Ga4Al3Sb7 [Cm, No. 8], point defect Sb_Ga⁰ (site 4 of 4), 42-atom simulation cell / PBE0 (remark: doubtful) / calculated widest DOS gap near the Fermi level EF 1.292 eV
VMn [Pm-3m], Mo substituting for Mn, 25% Mo / PBE (remark: doubtful) / atomic volume change ΔΩ/Ω0 6.674 %
AlN, (11-20) slab, t_film = 9.3 Å / PBE+D3 / E_vac − E_VBM 5.8 eV [experimental value: AlN (P63mc): ionisation energy 9.5 eV (air-exposed epitaxial film, unchanged after sputter and anneal, synchrotron ARUPS)]
Sn3STe2 [P-3m1], (10-10) surface, 15.0 Å film / MACE-MPA-0 (machine-learned potential) / surface energy 0.2 J/m^2
AuCu2Sn3 [P-1, No. 2], point defect Cu_Sn⁰ (next to 2 Au and 4 Cu), 24-atom simulation cell / PBEsol / mean radial shift ⟨Δr⟩ of the defect's first neighbours (negative if inward) -0.103 Å / largest host-atom relaxation distance 0.180 Å
Zn2SSe [P3m1, No. 156], (11-20) slab, t_film = 7.9 Å / PET-OMat-S (machine-learned potential) / surface energy 0.3 J/m^2
Al3In [I4/mmm], Ge substituting for In, 1 in 9 / PBEsol / lattice constant a 4.235 Å / lattice parameter c 8.200 Å / average distance from the dopant site to its 12 nearest neighbors 2.901 Å / atomic volume change ΔΩ/Ω0 -1.187 %
BN [Cmc21], neutral H interstitial, under +1.6% of biaxial strain in the (11-20) plane, 32-atom cell / LDA / calculated widest DOS gap near the Fermi level EF 3.020 eV / calculated energy of the lowest unoccupied state relative to the highest occupied state 0.665 eV [experimental value: undoped BN (hexagonal, P63/mmc): band gap 6.4 eV (approximate)]
LaAlO3 [I4/mcm, No. 140], point defect Hg_Al, 1 out of 8 / PBEsol / net spin magnetic moment per cell 1 μ_B / largest atomic spin magnetic moment 0.239 μ_B
Sn4GeSeTe4 [R3m, No. 160], point defect Sb_Te (site 3 of 4), 8.33% Sb doping / PBEsol / lattice constant a 4.304 Å / lattice parameter c 53.42 Å / average distance from the dopant site to its 6 nearest neighbors 3.030 Å / atomic volume change ΔΩ/Ω0 -1.377 %
Cd3F2Br3Cl [Fmm2] / PBEsol+D3(BJ) (remark: doubtful: it relaxed to a cell whose proportions differ from the given one's by over 8%) / effective mass of electrons 0.30 m_0
B1 ZrC, point defect Ta_Zr, 1 out of 16 / PET-OMat-S (machine-learned potential) / ΔE_sub 0.1 eV
Cu2GaAl2 [P3m1, No. 156], (11-20) slab, t_film = 8.2 Å / PBEsol / E_vac − EF 4.5 eV
CdHgTe2 [P-4m2, No. 115], point defect Au_Hg, 1 out of 8 / PBE / lattice constant a 4.677 Å / lattice parameter c 6.612 Å / average distance from the dopant site to its 4 nearest neighbors 2.750 Å / atomic volume change ΔΩ/Ω0 -1.246 %
YInSc4AlN7 [Imm2, No. 44] / revPBE / effective mass of electrons 0.31 m_0
NbSn2S4Se2 [P3m1, No. 156], point defect Sn_i⁰, 36-atom simulation cell / PBE+D3(BJ) / electronic density of states near the Fermi level (within about 0.4 eV) 0.364 states/eV per atom